DFT results

ordered Ga0.5Al0.5Sb in R3m, No. 160 was studied in PBE, where its a equals 4.399 angstrom, its c lattice constant equals 21.54 angstrom, its mass density equals 4.695 g cm⁻³ and its mean nearest-neighbour distance equals 2.692 angstrom.